gaseous GaCpMe2 / PBE0-D3(BJ) / closest Ga-C separation between the central atom and its ligands 1.946 Å / longest gallium-carbon distance from centre to ligand 3.187 Å / IAO atomic charge at the Ga center 0.91 e / Bader partial charge on the Ga centre 1.31 e
gaseous GaMe(iBu)⁻, singlet, anion of: isobutyl(methyl)gallium / ωB97X-D3(BJ) / minimum Ga–C distance between central atom and ligand 2.088 Å / maximum Ga–C distance (central atom to ligand) 2.093 Å / C-Ga-C bond angle 95 degrees
gaseous GaMe3(NH3)⁻, doublet, in loosely held pieces, anion of: amminetrimethylgallium / ωB97X-D3(BJ) (remark: the ion is at best metastable) / minimum Ga-C distance 2.041 Å / Ga-N internuclear distance 4.355 Å